First-principles data

Task: estimate the rev-vdW-DF2 result for the reaction SiBr2Cl* → SiBrCl* + Br* on Si-terminated Mo5Si3(110) (remark: the saddle has no imaginary mode on a rigid slab; the saddle is mainly another motion than the bond's breaking).
Answer: Si-Br bond length in the transition state (breaking bond) 2.40 Å, total net Bader charge of the adsorbed species in the TS geometry -0.40 e and zero-point energy contribution to the forward activation barrier -0.01 eV

Q: What does rev-vdW-DF2 give for the dissociation of SiBrCl₂* into SiCl₂* and Br* on the Si-terminated HfSi(210) surface (lattice parameters b < c < a)?
A: The Si-Br bond length in the transition state (breaking bond) is 2.98 Å, the imaginary frequency of the transition state (magnitude, rigid slab) is 74 cm^-1, the total net Bader charge of the adsorbed species in the TS geometry is -0.92 e and the zero-point energy contribution to the forward activation barrier is -0.01 eV.